Zn2Na [P6/mmm, hexagonal], at 8 GPa; GGA-PBEsol; cell length a 4.467 Å; lattice parameter c 2.681 Å; calculated density 5.511 g/cm3; mean nearest-neighbour (NN) spacing 2.613 Å; smallest first-neighbour distance of sodium 2.681 Å; distance from sodium to the furthest atom in its first coordination sphere 2.906 Å